Calculated properties

| Formula | Space group | Case | Method | Remark | Defect-induced change in the 3d binding energy of one yttrium atom 4.1 Å from the center of the defect (initial-state model, relative to the perfect crystal) [eV] | Defect-induced change in the 3d binding energy of one yttrium atom 4.2 Å from the center of the defect (initial-state model, relative to the perfect crystal) [eV] | Defect-induced change in the 3d binding energy of one yttrium atom 4.6 Å from the center of the defect (initial-state model, relative to the perfect crystal) [eV] |
|---|---|---|---|---|---|---|---|
| cubic Y2O3 | Ia-3 | Sb on Y's site, charge -2, on the Y site with 6 O at 2.25 to 2.33 Å | r2SCAN meta-GGA | such values missed their lab check, which had only other elements | -0.69 | -0.62 | -0.63 |